We ran r²SCAN on HSE06 geometries on a vacancy of O in rutile TiO2 [P42/mnm] (charge 0, spin 1, about C1 symmetry, nucleus: Ti with 6 O at 1.98 to 2.05 Å, 7.52 Å from the atom with the most spin) (remark: hardly checked against measurements for such a metal; the orbital term is left out, and may be large; in a test radical the isotropic part was over 25% off the all-electron value) and found that its axial component of the ⁴⁷Ti hyperfine tensor, (A∥ − a_iso)/2 is 4.22 MHz.
When the Sc_Mg-Ti_Mg associate in magnesia [Fm3̄m, cubic] (charge 0, spin 3/2, about C2v symmetry, nucleus: Ti with 6 O at 2.17 to 2.23 Å, part of the defect and with the most spin) is calculated with r²SCAN on HSE06 geometries (remark: transition-metal guests' couplings missed their lab check; the orbital term is left out, and may be large; in a test radical the isotropic part was over 25% off the all-electron value), the axial component of the ⁴⁷Ti hyperfine tensor, (A∥ − a_iso)/2 is -1.19 MHz.